HSE06 with spin-orbit coupling run on monoclinic Bi2Sb2TeSe5 (P2/m) finished: minimum direct gap minus fundamental gap from HSE06 with spin-orbit coupling = 0.00 eV, spin–orbit lowering of the HSE06 gap Eg = 0.58 eV
HSE06 with spin-orbit coupling run on chalcopyrite InAlAs2 (I-42d) finished: minimum direct gap minus fundamental gap from HSE06 with spin-orbit coupling = 0.00 eV, spin–orbit lowering of the HSE06 gap Eg = 0.11 eV
HSE06 with spin-orbit coupling run on HgZn4TeSe4 (Imm2) finished: minimum direct gap minus fundamental gap from HSE06 with spin-orbit coupling = 0.00 eV, spin–orbit lowering of the HSE06 gap Eg = 0.05 eV
HSE06 with spin-orbit coupling run on tetragonal TaAu2AgTe4 (P4/n) finished: minimum direct gap minus fundamental gap from HSE06 with spin-orbit coupling = 0.00 eV, spin–orbit lowering of the HSE06 gap Eg = 0.02 eV
HSE06 with spin-orbit coupling run on NiAs-type MgSe finished: minimum direct gap minus fundamental gap from HSE06 with spin-orbit coupling = 0.09 eV, spin–orbit lowering of the HSE06 gap Eg = 0.15 eV
HSE06 with spin-orbit coupling run on tetragonal Ba3Si4Te (I4/mcm) finished: minimum direct gap minus fundamental gap from HSE06 with spin-orbit coupling = 0.00 eV, spin–orbit lowering of the HSE06 gap Eg = 0.00 eV
HSE06 with spin-orbit coupling run on K2Cu3AlTe4 (C222) finished: minimum direct gap minus fundamental gap from HSE06 with spin-orbit coupling = 0.06 eV, spin–orbit lowering of the HSE06 gap Eg = 0.20 eV
HSE06 with spin-orbit coupling run on mullite-type Al4Bi2O9 finished: minimum direct gap minus fundamental gap from HSE06 with spin-orbit coupling = 0.00 eV, spin–orbit lowering of the HSE06 gap Eg = 0.17 eV
HSE06 with spin-orbit coupling run on orthorhombic Sn2CaCs3Br9 (Ima2) finished: minimum direct gap minus fundamental gap from HSE06 with spin-orbit coupling = 0.00 eV, spin–orbit lowering of the HSE06 gap Eg = 0.26 eV
HSE06 with spin-orbit coupling run on tetragonal Be2GeSiAs4 (I-4) finished: minimum direct gap minus fundamental gap from HSE06 with spin-orbit coupling = 0.45 eV, spin–orbit lowering of the HSE06 gap Eg = 0.11 eV
HSE06 with spin-orbit coupling run on monoclinic ZnAg2GeS4 (Pc) finished: minimum direct gap minus fundamental gap from HSE06 with spin-orbit coupling = 0.00 eV, spin–orbit lowering of the HSE06 gap Eg = 0.01 eV
HSE06 with spin-orbit coupling run on rhombohedral B2SeS (R3m) finished: minimum direct gap minus fundamental gap from HSE06 with spin-orbit coupling = 1.28 eV, spin–orbit lowering of the HSE06 gap Eg = 0.02 eV